Simulation summary

Si monovacancy near the interface between Si3N4 and Si(001), 9.3 Å deep on the Si side of interface 2, 4 Si bonds at the site
functional: HSE06
remark: one site in one model; a nearby site is lower; a lower state of another sort isn't counted; this method missed its lab check
vertical level above valence band of Si (charge +2 to +1): 0.10 eV
relaxation energy after the vertical transition (charge +2 to +1): 0.09 eV
vertical level above valence band of Si (charge +1 to +2): -0.11 eV
relaxation energy after the vertical transition (charge +1 to +2): 0.12 eV
mass-weighted displacement ΔQ between the charge states (+2/+1): 1.7 amu^½ Å

nitrided-SiO2/Si(001), Si dangling bond (backed by three Si, a model of the Pb1 centre) near the interface, z = 0.6 Å into Si, with z = 0 at interface 2
functional: HSE06
remark: one site in one model; this method failed its lab check
vertical level above valence band of Si (charge 0 to -1): 1.27 eV
relaxation energy after the vertical transition (charge 0 to -1): 0.39 eV
vertical level above valence band of Si (charge -1 to 0): 0.37 eV
relaxation energy after the vertical transition (charge -1 to 0): 0.51 eV
mass-weighted displacement ΔQ between the charge states (0/-1): 3.0 amu^½ Å

a Si dangling bond (backed by three Si) near the interface of HfO2/nitrided SiO2 on Si(001), 1.1 Å into the Si from interface 1, the upper (001) face of Si against SiO2
functional: HSE06
remark: one site in one model; this method failed its lab check
vertical level above valence band of Si (charge +1 to 0): 0.56 eV
relaxation energy after the vertical transition (charge +1 to 0): 0.15 eV
vertical level above valence band of Si (charge 0 to +1): 0.07 eV
relaxation energy after the vertical transition (charge 0 to +1): 0.34 eV
mass-weighted displacement ΔQ between the charge states (+1/0): 2.9 amu^½ Å

oxygen vacancy near the HfO2/Si(001) interface, 1.0 Å into the amorphous HfO2 from interface 2, the lower (001) face of Si against HfO2, at a site bonded to 1 Hf + 1 Si
functional: HSE06
remark: one site in one model; one charge is only metastable; a lower structure may be missing; this method missed its lab check
vertical level above valence band of Si (charge +2 to +1): 0.61 eV
relaxation energy after the vertical transition (charge +2 to +1): 0.64 eV
mass-weighted displacement ΔQ between the charge states (+2/+1): 5.0 amu^½ Å